Computed values

AgNi2Pd3V6 (C2/m); DFT-PBEsol; near-Fermi-level density of states (DOS, window half-width ≈ 0.4 eV) 0.999 states/eV per atom; arithmetic mean of the Voigt and Reuss shear moduli 91.41 GPa; Hill Young's modulus E_H 239.9 GPa; ω_max(Γ) of the simulation cell 295.8 1/cm; enthalpy of mixing ΔH_mix from the P4/mmm end members V2PdAg and V2PdNi 13.65 meV atom⁻¹; Voigt-Reuss-Hill Poisson ratio ν_VRH 0.312
AuBaGe (P213), Cd substituting for Au (Cd_Au), 1 of 8 replaced; DFT-PBEsol; near-Fermi-level density of states (DOS, window half-width ≈ 0.4 eV) 0.471 states/eV per atom
GaY3Si3 (Imm2), neutral Ga-on-Si antisite defect (Ga_Si) (3-fold site), simulation box of 35 atoms; DFT-PBEsol; near-Fermi-level density of states (DOS, window half-width ≈ 0.4 eV) 0.463 states/eV per atom
dinickel boride (Ni2B) (I4/mcm), S substituting for B (S_B), 1 of 8 replaced; r2SCAN+SOC; near-Fermi-level density of states (DOS, window half-width ≈ 0.4 eV) 0.564 states/eV per atom
spinel VMg2O4, Ti substituting for Mg (Ti_Mg), 1 of 8 replaced; hybrid DFT (HSE06); near-Fermi-level density of states (DOS, window half-width ≈ 0.4 eV) 0.000 states/eV per atom; net spin magnetic moment per cell 6 μB; maximum spin magnetic moment on a single atom 1.573 μB
AlCu4Sc (F-43m), Ga substituting for Al (Ga_Al), 1 of 4 replaced; DFT (r2SCAN); near-Fermi-level density of states (DOS, window half-width ≈ 0.4 eV) 0.238 states/eV per atom
Al2InNiRh2Hf3 (Cm); HSE12s; near-Fermi-level density of states (DOS, window half-width ≈ 0.4 eV) 0.368 states/eV per atom
AlCu4Ti3 (Pmm2); hybrid DFT (HSE06); near-Fermi-level density of states (DOS, window half-width ≈ 0.4 eV) 0.426 states/eV per atom